DFT results

Task: estimate the ωB97M-V//ωB97X-D3(BJ) result for the electron-induced ion-pair dissociation of gaseous (CF$_{3}$)$_{2}$CHOH into OH⁻ and rearranged CF$_{3}$CHCF$_{3}$⁺ (parent molecule: hexafluoroisopropanol) (remark: not checked against measurements).
Answer: thermodynamic threshold (T = 0 K) 11.63 eV

Task: estimate the CCSD(T)//ωB97X-D3(BJ) result for SnF$_{2}$⁺ formation from gas-phase SnF$_{2}$I (e⁻ + SnF$_{2}$I → SnF$_{2}$⁺ + I + 2e⁻) (remark: not checked against measurements).
Answer: thermodynamic threshold (T = 0 K) 11.60 eV

Q: What does B2GP-PLYP-D3(BJ)//ωB97X-D3(BJ) give for dissociative electron capture by gaseous SbH$_{2}$ to give SbH + H⁻ (remark: not checked against measurements)?
A: The thermodynamic threshold (T = 0 K) is 2.03 eV.

Task: estimate the r2SCAN-D4//ωB97X-D3(BJ) result for the gas-phase ion-pair formation e⁻ + Ni(MeCp)(OH) → Ni(OH)⁺ + MeCp⁻ + e⁻ (remark: not checked against measurements).
Answer: thermodynamic threshold (T = 0 K) 10.42 eV

Q: What does r2SCAN-D4//ωB97X-D3(BJ) give for GaF⁺ formation from gas-phase GaFI (e⁻ + GaFI → GaF⁺ + I + 2e⁻) (remark: not checked against measurements)?
A: The thermodynamic threshold (T = 0 K) is 11.47 eV.

Task: estimate the B2GP-PLYP-D3(BJ)//ωB97X-D3(BJ) result for dissociative electron capture by gaseous GaBr$_{3}$(CO) to give GaBr$_{2}$(CO) + Br⁻ (remark: not checked against measurements).
Answer: thermodynamic threshold (T = 0 K) 0.39 eV

Q: What does r2SCAN-D4//ωB97X-D3(BJ) give for the gas-phase dissociative electron attachment e⁻ + SiMe3(NHMe) → SiMe2(NHMe) + CH3⁻ (remark: not checked against measurements)?
A: The thermodynamic threshold (T = 0 K) is 3.67 eV.

Q: What does CCSD(T)//ωB97X-D3(BJ) give for dissociative electron capture by gaseous SbF$_{2}$Cl to give SbFCl + F⁻ (remark: not checked against measurements)?
A: The thermodynamic threshold (T = 0 K) is 1.53 eV.

Q: What does PBE0-D3(BJ)//ωB97X-D3(BJ) give for the gas-phase dissociative ionization e⁻ + GaEtCl2 → GaCl2⁺ + C2H5 + 2 e⁻ (remark: not checked against measurements)?
A: The thermodynamic threshold (T = 0 K) is 11.09 eV.

Task: estimate the B2GP-PLYP-D3(BJ)//ωB97X-D3(BJ) result for the gas-phase dissociative electron attachment e⁻ + SiH2(NMe2)2 → SiH2(NMe2) + NMe2⁻ (remark: not checked against measurements).
Answer: thermodynamic threshold (T = 0 K) 3.47 eV

Task: estimate the CCSD(T)//ωB97X-D3(BJ) result for the gas-phase dissociative electron attachment e⁻ + PhEt → Ph + C2H5⁻ (parent molecule: ethylbenzene) (remark: not checked against measurements).
Answer: thermodynamic threshold (T = 0 K) 4.57 eV

Q: What does r2SCAN-D4//ωB97X-D3(BJ) give for the SiCl$_{3}$⁺ + GeCl$_{3}$ + 2e⁻ fragmentation channel of gas-phase Ge(SiCl$_{3}$)Cl$_{3}$ under electron impact (remark: not checked against measurements)?
A: The thermodynamic threshold (T = 0 K) is 10.65 eV.

Q: What does ωB97M-V//ωB97X-D3(BJ) give for the appearance of F⁺ from gaseous CuF$_{2}$ under electron impact (co-products: CuF + 2 e⁻) (remark: not checked against measurements)?
A: The thermodynamic threshold (T = 0 K) is 21.18 eV.

Q: What does CCSD(T)//ωB97X-D3(BJ) give for Ca–H bond cleavage on electron attachment to gas-phase CaH giving H⁻ and neutral Ca (remark: not checked against measurements)?
A: The thermodynamic threshold (T = 0 K) is 0.92 eV.

Q: What does B2GP-PLYP-D3(BJ)//ωB97X-D3(BJ) give for the process LaF(g) + e⁻ → La(g) + F⁺(g) + 2e⁻ (remark: not checked against measurements; includes a large, rough spin-orbit shift; spin-contaminated; an atom's spin-orbit lowering may be too small)?
A: The thermodynamic threshold (T = 0 K) is 23.98 eV.

Task: estimate the B2GP-PLYP-D3(BJ)//ωB97X-D3(BJ) result for the gas-phase DEA reaction CF$_{3}$CH$_{2}$OH + e⁻ → CF$_{2}$CH$_{2}$OH⁻ + F (parent molecule: 2,2,2-trifluoroethanol) (remark: not checked against measurements).
Answer: thermodynamic threshold (T = 0 K) 4.22 eV